Computed values

Formula & System & Method & Remark & Result \\
\hline
Ca/Zr co-substituted wurtzite AlN with cation-site fractions of 16.7% Ca and 16.7% Zr & (0001) film at +2% biaxial strain, one quasi-random Al32Ca8Zr8N48 cell, single domain & r²SCAN & not checked against measurements & elastic stiffness constant C$_{11}$ 250 GPa; elastic stiffness constant C$_{12}$ 115 GPa; elastic stiffness constant C$_{13}$ 106 GPa; elastic stiffness constant C$_{33}$ 188 GPa; elastic stiffness constant C$_{44}$ 91 GPa \\
polar orthorhombic HfO$_{2}$ (space group 29) with cation-site Be at 3.12% and compensating O vacancies on 1.56% of the O sublattice & (001) film at -2% biaxial strain, one quasi-random Hf31BeO63 cell, single domain, axis 1 the long one and 3 along the polarization as counted from fluorite & r²SCAN & not checked against measurements & elastic stiffness constant C$_{11}$ 432 GPa; elastic stiffness constant C$_{22}$ 403 GPa; elastic stiffness constant C$_{33}$ 416 GPa; elastic stiffness constant C$_{23}$ 143 GPa; elastic stiffness constant C$_{13}$ 134 GPa; elastic stiffness constant C$_{12}$ 189 GPa \\
w-AlN & (0001) film at -3% biaxial strain, single domain & r²SCAN & not checked against measurements & elastic stiffness constant C$_{11}$ 468 GPa; elastic stiffness constant C$_{12}$ 186 GPa; elastic stiffness constant C$_{13}$ 110 GPa; elastic stiffness constant C$_{33}$ 473 GPa; elastic stiffness constant C$_{44}$ 110 GPa \\
hexagonal wurtzite ZnO with 2.08% oxygen deficiency in the form of uncompensated vacancies & stress-free, Zn48O47 cell, single domain & GGA-PBEsol & not checked against measurements & elastic stiffness constant C$_{11}$ 195 GPa; elastic stiffness constant C$_{12}$ 116 GPa; elastic stiffness constant C$_{13}$ 103 GPa; elastic stiffness constant C$_{33}$ 209 GPa; elastic stiffness constant C$_{44}$ 36 GPa \\
HfO$_{2}$ (Pca2₁) doped with Si at 6.25% of the cation sublattice & stress-free, one quasi-random Hf30Si2O64 cell, single domain, axis 1 the long one and 3 along the polarization as counted from fluorite & r2SCAN+rVV10 & not checked against measurements & elastic stiffness constant C$_{11}$ 306 GPa; elastic stiffness constant C$_{22}$ 396 GPa; elastic stiffness constant C$_{33}$ 390 GPa; elastic stiffness constant C$_{23}$ 139 GPa; elastic stiffness constant C$_{13}$ 86 GPa; elastic stiffness constant C$_{12}$ 127 GPa \\
polar orthorhombic (Pca21) HfO2 with B on 12.5% of the cation sites and compensating vacancies on 3.12% of the O sites & stress-free, one quasi-random Hf28B4O62 cell, single domain, axis 1 the long one and 3 along the polarization as counted from fluorite & r²SCAN & not checked against measurements & elastic stiffness constant C$_{11}$ 297 GPa; elastic stiffness constant C$_{22}$ 310 GPa; elastic stiffness constant C$_{33}$ 356 GPa; elastic stiffness constant C$_{23}$ 98 GPa; elastic stiffness constant C$_{13}$ 91 GPa; elastic stiffness constant C$_{12}$ 95 GPa \\
Be/Ge co-substituted wurtzite AlN with cation-site fractions of 25% Be and 25% Ge & stress-free, one quasi-random Al24Be12Ge12N48 cell, single domain & r²SCAN & not checked against measurements & elastic stiffness constant C$_{11}$ 388 GPa; elastic stiffness constant C$_{12}$ 119 GPa; elastic stiffness constant C$_{13}$ 92 GPa; elastic stiffness constant C$_{33}$ 401 GPa; elastic stiffness constant C$_{44}$ 118 GPa \\
Pca2₁ HfO$_{2}$ with an uncompensated oxygen-vacancy concentration of 3.12% of the O sublattice & stress-free, Hf32O62 cell, single domain, axis 1 the long one and 3 along the polarization as counted from fluorite & GGA-PBEsol & not checked against measurements & elastic stiffness constant C$_{11}$ 386 GPa; elastic stiffness constant C$_{22}$ 383 GPa; elastic stiffness constant C$_{33}$ 357 GPa; elastic stiffness constant C$_{23}$ 124 GPa; elastic stiffness constant C$_{13}$ 116 GPa; elastic stiffness constant C$_{12}$ 152 GPa \\
Sr/Hf co-substituted wurtzite GaN with cation-site fractions of 4.17% Sr and 4.17% Hf & stress-free, one quasi-random Ga44Sr2Hf2N48 cell, single domain & GGA-PBEsol & not checked against measurements & elastic stiffness constant C$_{11}$ 304 GPa; elastic stiffness constant C$_{12}$ 127 GPa; elastic stiffness constant C$_{13}$ 100 GPa; elastic stiffness constant C$_{33}$ 320 GPa; elastic stiffness constant C$_{44}$ 80 GPa \\
polar o-ZrO$_{2}$ co-doped with cation-site Ta (12.5%) and anion-site N (6.25%) & stress-free, one quasi-random Zr28Ta4O60N4 cell, single domain, axis 1 the long one and 3 along the polarization as counted from fluorite & r2SCAN+rVV10 & not checked against measurements & elastic stiffness constant C$_{11}$ 380 GPa; elastic stiffness constant C$_{22}$ 400 GPa; elastic stiffness constant C$_{33}$ 396 GPa; elastic stiffness constant C$_{23}$ 134 GPa; elastic stiffness constant C$_{13}$ 112 GPa; elastic stiffness constant C$_{12}$ 143 GPa \\
polar orthorhombic (Pca21) HfO2 with La on 12.5% of the cation sites and compensating vacancies on 3.12% of the O sites & (111) film at 0% biaxial strain, one quasi-random Hf28La4O62 cell, single domain, axis 1 the long one and 3 along the polarization as counted from fluorite & GGA-PBEsol & not checked against measurements & elastic stiffness constant C$_{11}$ 305 GPa; elastic stiffness constant C$_{22}$ 353 GPa; elastic stiffness constant C$_{33}$ 359 GPa; elastic stiffness constant C$_{23}$ 131 GPa; elastic stiffness constant C$_{13}$ 121 GPa; elastic stiffness constant C$_{12}$ 122 GPa \\
polar orthorhombic (space group No. 29) Hf$_{0.5}$Zr$_{0.5}$O$_{2}$ co-substituted with Y (6.25% of cation sites) and Ti (3.12% of cation sites) plus compensating O-site vacancies (1.56% of O sites) & stress-free, one quasi-random Zr15Hf14Y2TiO63 cell, single domain, axis 1 the long one and 3 along the polarization as counted from fluorite & DFT-LDA & not checked against measurements & elastic stiffness constant C$_{11}$ 391 GPa; elastic stiffness constant C$_{22}$ 393 GPa; elastic stiffness constant C$_{33}$ 389 GPa; elastic stiffness constant C$_{23}$ 139 GPa; elastic stiffness constant C$_{13}$ 134 GPa; elastic stiffness constant C$_{12}$ 164 GPa \\
wurtzite-type GaN with indium substituted on 41.7% of the cation sites & stress-free, one quasi-random Ga28In20N48 cell, single domain & HSE & not checked against measurements & elastic stiffness constant C$_{11}$ 296 GPa; elastic stiffness constant C$_{12}$ 122 GPa; elastic stiffness constant C$_{13}$ 97 GPa; elastic stiffness constant C$_{33}$ 317 GPa; elastic stiffness constant C$_{44}$ 77 GPa \\
polar orthorhombic Hf$_{0.5}$Zr$_{0.5}$O$_{2}$ (space group 29) with cation-site La at 6.25% and compensating O vacancies on 1.56% of the O sublattice & (001) film at +2% biaxial strain, one quasi-random Hf15Zr15La2O63 cell, single domain, axis 1 the long one and 3 along the polarization as counted from fluorite & r2SCAN+rVV10 & not checked against measurements & elastic stiffness constant C$_{11}$ 231 GPa; elastic stiffness constant C$_{22}$ 338 GPa; elastic stiffness constant C$_{33}$ 331 GPa; elastic stiffness constant C$_{23}$ 104 GPa; elastic stiffness constant C$_{13}$ 69 GPa; elastic stiffness constant C$_{12}$ 70 GPa \\
wurtzite GaN with Ca on 16.7% of the cation sites and Hf on 16.7% of the cation sites & (0001) film at -2% biaxial strain, one quasi-random Ga32Ca8Hf8N48 cell, single domain & GGA-PBEsol & not checked against measurements & elastic stiffness constant C$_{11}$ 246 GPa; elastic stiffness constant C$_{12}$ 129 GPa; elastic stiffness constant C$_{13}$ 114 GPa; elastic stiffness constant C$_{33}$ 250 GPa; elastic stiffness constant C$_{44}$ 53 GPa \\
polar orthorhombic ZrO$_{2}$ (space group 29) with cation-site Y at 12.5% and compensating O vacancies on 3.12% of the O sublattice & stress-free, one quasi-random Zr28Y4O62 cell, single domain, axis 1 the long one and 3 along the polarization as counted from fluorite & HSE & not checked against measurements; a more distorted form of the stress-free polar phase is lower & elastic stiffness constant C$_{11}$ 327 GPa; elastic stiffness constant C$_{22}$ 372 GPa; elastic stiffness constant C$_{33}$ 385 GPa; elastic stiffness constant C$_{23}$ 131 GPa; elastic stiffness constant C$_{13}$ 105 GPa; elastic stiffness constant C$_{12}$ 132 GPa \\
wurtzite-type AlN with gadolinium substituted on 8.33% of the cation sites & (0001) film at -1% biaxial strain, one quasi-random Al44Gd4N48 cell, single domain & r²SCAN & not checked against measurements & elastic stiffness constant C$_{11}$ 368 GPa; elastic stiffness constant C$_{12}$ 149 GPa; elastic stiffness constant C$_{13}$ 115 GPa; elastic stiffness constant C$_{33}$ 356 GPa; elastic stiffness constant C$_{44}$ 102 GPa \\
polar orthorhombic ZrO$_{2}$ (space group 29) with cation-site Ba at 3.12% and compensating O vacancies on 1.56% of the O sublattice & (111) film at +1% biaxial strain, one quasi-random Zr31BaO63 cell, single domain, axis 1 the long one and 3 along the polarization as counted from fluorite & GGA-PBEsol & not checked against measurements & elastic stiffness constant C$_{11}$ 317 GPa; elastic stiffness constant C$_{22}$ 335 GPa; elastic stiffness constant C$_{33}$ 339 GPa; elastic stiffness constant C$_{23}$ 111 GPa; elastic stiffness constant C$_{13}$ 95 GPa; elastic stiffness constant C$_{12}$ 119 GPa \\
polar orthorhombic HfO$_{2}$ (space group 29) with cation-site In at 18.8% and compensating O vacancies on 4.69% of the O sublattice & stress-free, one quasi-random Hf26In6O61 cell, single domain, axis 1 the long one and 3 along the polarization as counted from fluorite & HSE & not checked against measurements; the polar phase is strongly distorted & elastic stiffness constant C$_{11}$ 319 GPa; elastic stiffness constant C$_{22}$ 378 GPa; elastic stiffness constant C$_{33}$ 391 GPa; elastic stiffness constant C$_{23}$ 128 GPa; elastic stiffness constant C$_{13}$ 96 GPa; elastic stiffness constant C$_{12}$ 119 GPa \\
polar orthorhombic ZrO$_{2}$ (space group 29) with cation-site Al at 6.25% and compensating O vacancies on 1.56% of the O sublattice & (111) film at -1% biaxial strain, one quasi-random Zr30Al2O63 cell, single domain, axis 1 the long one and 3 along the polarization as counted from fluorite & GGA-PBEsol & not checked against measurements & elastic stiffness constant C$_{11}$ 331 GPa; elastic stiffness constant C$_{22}$ 376 GPa; elastic stiffness constant C$_{33}$ 377 GPa; elastic stiffness constant C$_{23}$ 128 GPa; elastic stiffness constant C$_{13}$ 118 GPa; elastic stiffness constant C$_{12}$ 141 GPa \\
Li/Zr co-substituted wurtzite GaN with cation-site fractions of 2.08% Li and 4.17% Zr & stress-free, one quasi-random Ga45Zr2LiN48 cell, single domain & r2SCAN+rVV10 & not checked against measurements & elastic stiffness constant C$_{11}$ 340 GPa; elastic stiffness constant C$_{12}$ 134 GPa; elastic stiffness constant C$_{13}$ 103 GPa; elastic stiffness constant C$_{33}$ 361 GPa; elastic stiffness constant C$_{44}$ 90 GPa \\
wurtzite-type Al$_{0.75}$Sc$_{0.25}$N with yttrium substituted on 16.7% of the cation sites & stress-free, one quasi-random Al28Sc12Y8N48 cell, single domain & HSE & not checked against measurements & elastic stiffness constant C$_{11}$ 267 GPa; elastic stiffness constant C$_{12}$ 142 GPa; elastic stiffness constant C$_{13}$ 129 GPa; elastic stiffness constant C$_{33}$ 191 GPa; elastic stiffness constant C$_{44}$ 93 GPa \\
Zn/Hf co-substituted wurtzite AlN with cation-site fractions of 8.33% Zn and 8.33% Hf & stress-free, one quasi-random Al40Zn4Hf4N48 cell, single domain & r²SCAN & not checked against measurements & elastic stiffness constant C$_{11}$ 361 GPa; elastic stiffness constant C$_{12}$ 141 GPa; elastic stiffness constant C$_{13}$ 114 GPa; elastic stiffness constant C$_{33}$ 323 GPa; elastic stiffness constant C$_{44}$ 108 GPa \\
polar orthorhombic Hf$_{0.5}$Zr$_{0.5}$O$_{2}$ (space group 29) with cation-site Ba at 3.12% and compensating O vacancies on 1.56% of the O sublattice & (111) film at -2% biaxial strain, one quasi-random Zr16Hf15BaO63 cell, single domain, axis 1 the long one and 3 along the polarization as counted from fluorite & r²SCAN & not checked against measurements & elastic stiffness constant C$_{11}$ 400 GPa; elastic stiffness constant C$_{22}$ 376 GPa; elastic stiffness constant C$_{33}$ 372 GPa; elastic stiffness constant C$_{23}$ 125 GPa; elastic stiffness constant C$_{13}$ 124 GPa; elastic stiffness constant C$_{12}$ 156 GPa \\